DFT results

According to r2SCAN+rVV10, CsPaSe$_{3}$ (Cmcm) has a volume of 33.4 Å³ per atom.

According to r2SCAN+U, MnH2CPO6 (C2/m) has a crystallographic density D$_{x}$ of 2.81 g/cc and an energy above the lowest-energy combination of other phases of 25 meV atom⁻¹.

At the r2SCAN+rVV10 level, ThCCl (P$\bar{3}$m1) shows a magnetization M of 0.00 μ_B/atom.

At the vdW-DF-cx level, PdO$_{2}$ (P$\bar{3}$m1) shows a calculated minimum vertical gap of the isolated monolayer minus its band gap of 0.39 eV, an ionisation energy of a free-standing layer of 7.64 eV, a vacuum level difference across the freestanding monolayer of 0.00 eV, a calculated band gap increase from bulk to freestanding monolayer of 0.55 eV and a net sheet magnetisation of a free-standing layer of 0 μB per nm².

At the r2SCAN meta-GGA level, Hf2Ti3Ni9In5 (C2) shows an E$_{form}$ of -0.37 eV/atom.

According to r2SCAN+rVV10, ordered Cs$_{0.5}$K$_{0.5}$TaO$_{3}$ (P4/mmm) has a calculated smallest direct band-gap energy E$_{g}$,dir of 2.67 eV.

At the r2SCAN meta-GGA level, PbMg(TeO$_{3}$)$_{2}$ (P$\bar{3}$m1) shows an E$_{form}$ of -1.37 eV/atom.

According to r2SCAN+rVV10, Cs$_{2}$CrTiN$_{4}$ (F$\bar{4}$3m) has a crystallographic density D$_{x}$ of 4.81 g/cc, an energy above the lowest-energy combination of other phases of -22 meV atom⁻¹ and a cohesive energy of 4.58 eV/atom.

Measurements on HfAl (Bf type, Cmcm) find a density of 9.07 g/cm³ (powder, X-ray density from cell). According to r2SCAN meta-GGA, HfAl (Pm$\bar{3}$m) has a crystallographic density D$_{x}$ of 9.19 g/cc, a cohesive energy of 5.21 eV/atom and a DOS at the Fermi level of 0.84 per eV per atom.

At the r2SCAN meta-GGA level, Ni$_{3}$Pt$_{3}$Ge$_{2}$Si (P$\bar{6}$2m) shows a volume of 13.2 Å³ per atom.

According to r2SCAN meta-GGA, Rb2Co2O5 (Cccm) has a volume of 20.0 Å³ per atom.

According to r2SCAN meta-GGA, B2 Ba1 O6 Th1 (R-3c, no. 167) has a crystallographic density D$_{x}$ of 5.38 g/cc, an energy above the lowest-energy combination of other phases of 42 meV atom⁻¹ and a cohesive energy of 6.98 eV/atom.